Computed values

Crystal; Symmetry; Functional; Result
BeSnPAs; Cc; r2SCAN; calculated smallest direct gap 1.233 eV
Sr₂CaMgCl₈; Cmmm; HSE06; volume 29.4 Å³/atom